| compound | space group | system | method | remark | result |
|---|---|---|---|---|---|
| NbSi2 (niobium disilicide) | P6_222, no. 180 | iridium replacing silicon (IrSi) | PBEsol on r²SCAN geometries | not checked against measurements | solution energy (against bulk Ir and bulk Si) 1.53 eV |
| HfB2 (hafnium diboride) | P6/mmm, no. 191 | silver replacing boron (AgB) | r2SCAN | not checked against measurements; may not be converged with the cell's size | solution energy (against bulk Ag and bulk B) 6.03 eV |
| TiN | Fm-3m | Os on Ti's site | PBEsol on r²SCAN geometries | not checked against measurements | solution energy (against bulk Os and bulk Ti) 5.87 eV |
| ZrC (zirconium carbide) | Fm-3m, no. 225 | zinc replacing carbon (ZnC) | RPBE on r²SCAN geometries | not checked against measurements | solution energy (against bulk Zn and diamond) 3.06 eV |
| CoSi2 (cobalt disilicide) | Fm-3m, no. 225 | palladium replacing silicon (PdSi) | optB86b-vdW on r²SCAN geometries | not checked against measurements | solution energy (against bulk Pd and bulk Si) 1.20 eV |
| TaN (tantalum nitride) | P-6m2, no. 187 | chlorine trapped by the nitrogen vacancy, Cl neighboring 6 Ta and 8 N, vacancy creation included, reference states: Cl2(g) for added Cl, elemental nitrogen for removed N | RPBE on rescaled r²SCAN geometries | not checked against measurements | solution energy (without zero-point energy) 5.47 eV; solution energy (with zero-point energy from r2SCAN) 5.54 eV |
| MoP | P-6m2 | Ag on P's site, rich limits set by the pure elements or spontaneous vacancies, ignoring other compounds | optB86b-vdW on r²SCAN geometries | not checked against measurements | solution energy (Mo-rich, Ag from bulk Ag) 2.52 eV; solution energy (P-rich, Ag from bulk Ag) 3.90 eV |
| one Sc interstitial in carbon-doped oxide (SiCOH) with a methyl-to-Si ratio of 1/3 | - | charge +1, Fermi level at the gap centre, ⟨lowest-energy site⟩ averaged over the simulation cells | PBEsol on r²SCAN geometries | not checked against measurements; the glass is a bond-switching model | solution energy (against bulk Sc) -0.44 eV; solution energy (against a free Sc atom) -4.98 eV |
| RhSi (rhodium silicide) | Pnma, no. 62 | niobium replacing silicon (NbSi) | PBEsol on r²SCAN geometries | not checked against measurements | solution energy (against bulk Nb and bulk Si) 2.67 eV |
| NiSi | Pnma | interstitial P, most stable site, P taken from PH3 with release of H2 | r²SCAN+rVV10 on rescaled r²SCAN geometries | not checked against measurements; the lowest interstitial has a host atom off its site, which may take a high barrier to reach; in the undisturbed crystal it would dissolve less, bind to vacancies much more strongly and perhaps move faster | solution energy (without zero-point energy) 2.62 eV; solution energy (with zero-point energy from r2SCAN) 2.44 eV |
| interstitial Ni atom in a-SiOₓ (x = 1.75) | - | charge +2, Fermi level at the gap centre, ⟨lowest-energy site⟩ averaged over the simulation cells | DD-PBE0 on r²SCAN geometries | not checked against measurements; the glass is a bond-switching model | solution energy (against a free Ni atom) 0.72 eV |
| ruthenium interstitial in amorphous As2Se3 | - | charge +4, Fermi level at the gap centre, ⟨lowest-energy site⟩ averaged over the simulation cells | HSE06 on r²SCAN geometries | not checked against measurements; a learned potential made the glass; the guest binds to a flaw of the glass in some cells | solution energy (against a free Ru atom) -3.22 eV |